Tricarbonyl(trimethylenemethane)ruthenium adsorbed on a full inhibitor layer of acetic acid (bound by AcOH → C2H3O* + O* + ½ H2; 3.9 per nm²), less one molecule per cell, on Mo (110), bare (in-plane cell area 1.54 nm²) was studied in transition-state theory on optB88-vdW//r²SCAN+rVV10 (remark: not checked against measurements; it binds more strongly between the inhibitors; rates may be too high at low temperature; with estimated vibrations), where its log10 of the first-order rate constant for molecular desorption in s⁻¹ at 150 °C equals 11.8.
H2 adsorbed on hydroxylated monoclinic ZrO2(-111), with 4.5 bridging OH per nm², carrying the product of Ru(acac)2(CO)2 → Ru(acac)(CO)2* + acac* (in-plane cell area 1.33 nm²) was studied in transition-state theory on rev-vdW-DF2//r²SCAN+rVV10 (remark: not checked against measurements; the precursor's own reaction is doubtful), where its log10 of the first-order rate constant for molecular desorption in s⁻¹ at 150 °C equals 12.7, its log10 of the first-order rate constant for molecular desorption in s⁻¹ at 250 °C equals 12.7, its log10 of the first-order rate constant for molecular desorption in s⁻¹ at 350 °C equals 12.7 and its log10 of the first-order rate constant for molecular desorption in s⁻¹ at 450 °C equals 12.7.
H2 adsorbed on a full inhibitor layer of 2,2,6,6-tetramethyl-3,5-heptanedione (enol) (bound by Hthd + OH* → C11H19O2* + H2O; 1.8 per nm²) on amorphous Al2O3 surface bearing 7.2 OH groups per nm² (in-plane cell area 1.11 nm²) was studied in transition-state theory on ωB97M-V//r²SCAN+rVV10 (remark: r2SCAN+rVV10 missed its lab check on layers' densities and losses; one patch of a glass that a learned potential made; the slab has a lower form), where its log10 of the first-order rate constant for molecular desorption in s⁻¹ at 150 °C equals 12.8, its log10 of the first-order rate constant for molecular desorption in s⁻¹ at 250 °C equals 13.0, its log10 of the first-order rate constant for molecular desorption in s⁻¹ at 350 °C equals 13.0 and its log10 of the first-order rate constant for molecular desorption in s⁻¹ at 450 °C equals 13.1.
Within transition-state theory on r²SCAN+rVV10, (tert-butylimido)tris(dimethylamido)tantalum adsorbed on a full inhibitor layer of (dimethylamino)trimethylsilane (bound by SiMe3(NMe2) + H* → SiC3H9* + C2H7N; 2.8 per nm²), less one molecule per cell, on amorphous SiO2 surface bearing 4.1 OH groups per nm² (in-plane cell area 1.45 nm²) (remark: not checked against measurements; one patch of a glass that a learned potential made; the slab has a lower form; with estimated vibrations) is found to have a log10 of the first-order rate constant for molecular desorption in s⁻¹ at 150 °C of 12.0.
Within transition-state theory on optB88-vdW//r²SCAN+rVV10, bis(ethylbenzene)molybdenum adsorbed on a full inhibitor layer of butanethiol (bound by BuSH → C4H9S* + ½ H2; 6.1 per nm²) on W (110), bare (in-plane cell area 1.48 nm²) (remark: not checked against measurements; a structure isn't fully relaxed; with estimated vibrations) is found to have a log10 of the first-order rate constant for molecular desorption in s⁻¹ at 150 °C of 10.6, a log10 of the first-order rate constant for molecular desorption in s⁻¹ at 250 °C of 12.1 and a log10 of the first-order rate constant for molecular desorption in s⁻¹ at 350 °C of 13.1.
(cyclopentadienyl)tris(dimethylamido)hafnium adsorbed on a full inhibitor layer of octylphosphonic acid (bound by OctPO3H2 + NH2* → PC8H18O3* + NH3; 4.3 per nm²) on NH2/NH-terminated amorphous Si3N4 (4.3 NH2/nm², 4.3 NH/nm²) (in-plane cell area 1.16 nm²) was studied in transition-state theory on optB88-vdW//r²SCAN+rVV10 (remark: not checked against measurements; one patch of a glass that a learned potential made; the slab has a lower form; with estimated vibrations), where its log10 of the first-order rate constant for molecular desorption in s⁻¹ at 150 °C equals 9.9, its log10 of the first-order rate constant for molecular desorption in s⁻¹ at 250 °C equals 11.6 and its log10 of the first-order rate constant for molecular desorption in s⁻¹ at 350 °C equals 12.8.
Within transition-state theory on optB88-vdW//r²SCAN+rVV10, MoO2Cl2 adsorbed on a full inhibitor layer of octylphosphonic acid (bound by OctPO3H2 → PC8H18O3* + ½ H2; 5.0 per nm²) on clean (100) surface of TiN (in-plane cell area 1.78 nm²) (remark: not checked against measurements; with estimated vibrations) is found to have a log10 of the first-order rate constant for molecular desorption in s⁻¹ at 250 °C of 12.9.
Within transition-state theory on r²SCAN+rVV10, tricarbonyl(trimethylenemethane)ruthenium adsorbed on a full inhibitor layer of aniline (bound by aniline → C6H6N* + ½ H2; 4.0 per nm²) on Ru(0001) + (2×2)-O_hcp at θ = 1/4 (in-plane cell area 1.76 nm²) (remark: not checked against measurements; with estimated vibrations) is found to have a log10 of the first-order rate constant for molecular desorption in s⁻¹ at 150 °C of 12.5.
Within transition-state theory on rev-vdW-DF2//r²SCAN+rVV10, dicarbonyl(cyclopentadienyl)(ethyl)ruthenium adsorbed on native oxide of Co metal (wurtzite CoO(0001) model, 5.7 bridging OH groups per nm²) (in-plane cell area 1.40 nm²) (remark: not checked against measurements; this method nearly closes the oxide's gap) is found to have a log10 of the first-order rate constant for molecular desorption in s⁻¹ at 150 °C of 12.6.
Within transition-state theory on optB88-vdW//r²SCAN+rVV10, (tert-butylimido)tris(dimethylamido)tantalum adsorbed on a full inhibitor layer of aniline (bound by aniline → C6H6N* + ½ H2; 5.4 per nm²), less one molecule per cell, on Cu (111), bare (in-plane cell area 1.48 nm²) (remark: not checked against measurements; with estimated vibrations) is found to have a log10 of the first-order rate constant for molecular desorption in s⁻¹ at 150 °C of 10.1 and a log10 of the first-order rate constant for molecular desorption in s⁻¹ at 250 °C of 12.0.
Within transition-state theory on optB88-vdW//r²SCAN+rVV10, tricarbonyl(trimethylenemethane)ruthenium adsorbed on a full inhibitor layer of (dimethylamino)trimethylsilane (bound by SiMe3(NMe2) + H* → SiC3H9* + C2H7N; 2.8 per nm²) on hydroxylated wurtzite ZnO(0001), with 5.6 bridging OH per nm² (1.44 nm² cell) (remark: not checked against measurements; the polar slab has an unscreened field; with estimated vibrations) is found to have a log10 of the first-order rate constant for molecular desorption in s⁻¹ at 150 °C of 12.9.
HfCl4 adsorbed on a full inhibitor layer of butanethiol (bound by BuSH → C4H9S* + ½ H2; 6.5 per nm²), less one molecule per cell, on clean (110) surface of NiAl (in-plane cell area 0.92 nm²) was studied in transition-state theory on optB88-vdW//r²SCAN+rVV10 (remark: not checked against measurements; the reference layer relaxed to a lower form; with estimated vibrations), where its log10 of the first-order rate constant for molecular desorption in s⁻¹ at 150 °C equals 11.3, its log10 of the first-order rate constant for molecular desorption in s⁻¹ at 250 °C equals 12.3 and its log10 of the first-order rate constant for molecular desorption in s⁻¹ at 350 °C equals 13.0.
Within transition-state theory on optB88-vdW//r²SCAN+rVV10, HfCl4 adsorbed on a full inhibitor layer of benzoic acid (bound by PhCOOH + OH* → C7H5O2* + H2O; 5.0 per nm²) on amorphous HfO2 surface bearing 6.7 OH groups per nm² (in-plane cell area 1.19 nm²) (remark: not checked against measurements; one patch of a glass that a learned potential made; with estimated vibrations) is found to have a log10 of the first-order rate constant for molecular desorption in s⁻¹ at 150 °C of 11.1, a log10 of the first-order rate constant for molecular desorption in s⁻¹ at 250 °C of 12.1 and a log10 of the first-order rate constant for molecular desorption in s⁻¹ at 350 °C of 12.8.
H2 adsorbed on amorphous MoO3 with 4.1 OH per nm² (a model of molybdenum's native oxide), carrying the product of O-H* + Ru(C6H6)(chd) → O-Ru(C6H6)(chd·H)* (in-plane cell area 1.46 nm²) was studied in transition-state theory on optB88-vdW//r²SCAN+rVV10 (remark: not checked against measurements; one patch of a glass that a learned potential made; the precursor's own reaction is doubtful), where its log10 of the first-order rate constant for molecular desorption in s⁻¹ at 150 °C equals 12.9, its log10 of the first-order rate constant for molecular desorption in s⁻¹ at 250 °C equals 13.0 and its log10 of the first-order rate constant for molecular desorption in s⁻¹ at 450 °C equals 13.2.
Tetrakis(dimethylamido)hafnium adsorbed on a full inhibitor layer of acetic acid (bound by AcOH → C2H3O2* + ½ H2; 7.2 per nm²) on bare Pt(111) (1.67 nm² cell) was studied in transition-state theory on optB88-vdW//r²SCAN+rVV10 (remark: not checked against measurements; with estimated vibrations), where its log10 of the first-order rate constant for molecular desorption in s⁻¹ at 150 °C equals 11.7.
Within transition-state theory on rev-vdW-DF2//r²SCAN+rVV10, bis(ethylcyclopentadienyl)ruthenium adsorbed on a full inhibitor layer of butanethiol (bound by BuSH → C4H9S* + H*; 4.4 per nm²), less one molecule per cell, on NiSi(010) without adsorbates, in the Pnma convention that takes b as the shortest axis (in-plane cell area 1.13 nm²) (remark: not checked against measurements; a better pose may have been missed; the reference layer relaxed to a lower form; the slab has a lower form; with estimated vibrations) is found to have a log10 of the first-order rate constant for molecular desorption in s⁻¹ at 150 °C of 12.8.